According to r2SCAN meta-GGA, an O atom (of a hydroxyl; neighbours Zn at 1.99 Å (which has 4 O), In at 2.19 Å (4 O), In at 2.35 Å (6 O); H at 1.010 Å; 1.01 Å from the defect) at an O vacancy holding two H (charge +2; as one H on metal and a hydroxyl; the missing O was bonded to 2 In and 1 Zn; nearest metals Zn at 1.9 Å, In at 2.0 Å, In at 2.3 Å, In at 3.2 Å and In at 3.4 Å) in amorphous ternary oxide containing indium and zinc in a mole ratio of 1 to 1 (remark: such values missed their lab check; a learned potential made the glass) has a C_Q(¹⁷O) of -3.98 MHz and an EFG asymmetry parameter η of 0.49.